First-principles data

Crystal	System	Method	Remark	Bond length averaged over the stretching bonds [Å]	Cartesian force constant of the bonded pair projected onto the bond axis [eV/Å²]	dHB(H···S) [Å]
α-cristobalite SiO2(101) with 4.9 single silanols per nm²	band of the O-H stretch of hydrogen-bonded OH bonded to Si (one mode per cell) at the reacting site after the step O-HfI3* + H2S → O-HfI2(SH)* + HI (earlier: HfI4 binds at O-H and loses I as HI), 1.6 nm² cell	r2SCAN+rVV10	the product may have lower forms	0.979	40.5	2.23